First-principles data

* ordered Mg$_{0.25}$Zn$_{0.25}$Cd$_{0.5}$S$_{0.25}$Te$_{0.75}$ in Pm: HSE06 hybrid DFT energy of formation -0.75 eV per atom
* Ba2SiS4 in P21/m: r2SCAN meta-GGA energy of formation -1.92 eV per atom